At the DFT (PBEsol) level, Ge2N2O (space group Imm2) (+1% biaxial strain in the (100) plane) shows a lattice constant a of 3.066 Å, a lattice constant b of 9.324 Å, a lattice constant c of 4.927 Å, a density of 4.463 g/cm³, a mean distance to the nearest neighbour of 1.795 Å and a shortest distance from O to its first shell of neighbours of 1.770 Å.
According to r2SCAN meta-GGA, V2Fe3Pt3 (space group Pmmm) (remark: doubtful) has a lattice constant a of 3.778 Å, a lattice constant b of 3.822 Å, a lattice constant c of 7.564 Å, a density of 12.99 g/cm³ and a mean distance to the nearest neighbour of 2.644 Å.
At the r2SCAN meta-GGA level, ordered Hf0.125Ti0.875O2 (space group P1) (+2% strain applied along the [001] axis) shows a lattice constant a of 5.151 Å, a lattice constant b of 5.456 Å, a lattice constant c of 9.466 Å, a density of 4.804 g/cm³, a mean distance to the nearest neighbour of 1.901 Å and a shortest distance from Ti to its first shell of neighbours of 1.856 Å.
At the r2SCAN meta-GGA level, PbTi3O7 (space group P21/m) shows a lattice constant a of 6.611 Å, a lattice constant b of 3.814 Å, a lattice constant c of 10.77 Å, a density of 5.718 g/cm³, a mean distance to the nearest neighbour of 1.913 Å and a β of the conventional cell of 98.19 °. When it is measured, the density is 5790 kg/m³ (monoclinic).
At the r2SCAN+rVV10 level, Si2H2Cl4 (space group P21/c) (+0.5% strain applied along the [001] axis) shows a lattice constant a of 6.986 Å, a lattice constant b of 6.451 Å, a lattice constant c of 8.346 Å, a density of 1.834 g/cm³, a mean distance to the nearest neighbour of 1.763 Å and a shortest distance from H to its first shell of neighbours of 1.475 Å.
According to r2SCAN meta-GGA, CdZnSnO4 (space group Pmma) has a lattice constant a of 6.186 Å, a lattice constant b of 3.262 Å, a lattice constant c of 8.966 Å, a density of 6.618 g/cm³, a mean distance to the nearest neighbour of 2.035 Å and a shortest distance from Sn to its first shell of neighbours of 1.979 Å.
According to r2SCAN meta-GGA, Zr2CoGe (space group P21/m) ((010) biaxial strain, ε = +1%) has a lattice constant a of 5.477 Å, a lattice constant b of 3.709 Å, a lattice constant c of 7.560 Å, a density of 7.276 g/cm³, a mean distance to the nearest neighbour of 2.545 Å and a shortest distance from Zr to its first shell of neighbours of 2.613 Å.
According to rev-vdW-DF2, VSnS2Se2 (space group Pm) ((100) biaxial strain, ε = +4.5%) has a lattice constant a of 5.466 Å, a lattice constant b of 3.684 Å, a lattice constant c of 6.771 Å, a density of 4.771 g/cm³, a mean distance to the nearest neighbour of 2.473 Å and a shortest distance from Se to its first shell of neighbours of 2.430 Å.
At the DFT (PBEsol) level, Ir3Fe3Cu2 (space group Cmmm) shows a lattice constant a of 7.099 Å, a lattice constant b of 7.531 Å, a lattice constant c of 3.719 Å, a density of 14.55 g/cm³, a mean distance to the nearest neighbour of 2.547 Å and a shortest distance from Cu to its first shell of neighbours of 2.572 Å.
According to HSE06 hybrid DFT, coesite (SiO2) ((010) biaxial strain, ε = -1.6%) has a lattice constant a of 7.077 Å, a lattice constant b of 12.52 Å, a lattice constant c of 7.064 Å, a density of 2.943 g/cm³, a mean distance to the nearest neighbour of 1.605 Å and a shortest distance from Si to its first shell of neighbours of 1.597 Å. As measured, SiO2 (coesite, C2/c) has a = 7.143, c = 12.36 Å (296 K, monoclinic setting with gamma = 120 deg, X-ray diffraction, on the paper's own axes). As measured, unstrained SiO2 (α tridymite, C2/c) has a density of 2270 kg/m³, or 2.27 g/cm³.
According to r2SCAN meta-GGA, InGa3Al2N6 (space group C222) (-2% biaxial strain in the (001) plane) has a lattice constant a of 4.448 Å, a lattice constant b of 13.33 Å, a lattice constant c of 4.634 Å, a density of 5.583 g/cm³, a mean distance to the nearest neighbour of 1.922 Å and a shortest distance from N to its first shell of neighbours of 1.888 Å.
At the r2SCAN meta-GGA level, BaZnPb2 (space group I4/mmm) (+0.5% strain applied along the [110] axis) shows a lattice constant a of 5.206 Å, a lattice constant c of 17.78 Å, a density of 8.505 g/cm³, a mean distance to the nearest neighbour of 3.302 Å, a shortest distance from Ba to its first shell of neighbours of 3.278 Å and a longest distance from Ba to its first shell of neighbours of 3.814 Å.
According to DFT (PBEsol), cubic BaPuO3 has a lattice constant a of 4.349 Å, a density of 8.670 g/cm³ and a mean distance to the nearest neighbour of 2.354 Å. Measurements on it find a = 4.357 Å (cubic) and a density of 8.52 g/cm³ (cubic).
According to r2SCAN meta-GGA, PbCdSe2 (space group P3m1) has a lattice constant a of 4.385 Å, a lattice constant c of 24.17 Å, a density of 5.912 g/cm³ and a mean distance to the nearest neighbour of 2.760 Å.
At the HSE06 hybrid DFT level, HfSn3S7Se (space group R3m) ((0001) biaxial strain, ε = -0.8%) shows a lattice constant a of 7.386 Å, a lattice constant c of 18.02 Å, a density of 4.905 g/cm³, a mean distance to the nearest neighbour of 2.567 Å, a shortest distance from S to its first shell of neighbours of 2.555 Å and a longest distance from S to its first shell of neighbours of 2.573 Å.
At the r2SCAN meta-GGA level, ordered LaRuSn0.5Si0.5 (space group P4mm) shows a lattice constant a of 4.416 Å, a lattice constant c of 7.185 Å, a density of 7.426 g/cm³ and a mean distance to the nearest neighbour of 2.712 Å.